We ran r2SCAN+U, scaled to measurement on CaAs2O6 (space group C2/c, no. 15) and found that its r2SCAN+U-derived photon energy of Mn(II) emission is 2.22 eV.

When LiBaBeO(BO3) (space group P31c, no. 159) is calculated with DFT-r2SCAN, the ρ is 4.11 g/cm³ and the cohesion energy is 5.92 eV per atom.